First-principles data

Calculations on SiZrO4 (P21/c, no. 14) (under 3 GPa) with PBEsol yield a ΔH relative to P-4m2 of -307.1 meV/atom.
Calculations on AgScTe2 (P4/mmm, no. 123) (under 1 GPa) with MS2 (remark: doubtful: it includes the strain energy of another functional's geometry) yield a ΔH relative to P-4m2 of -94.76 meV/atom.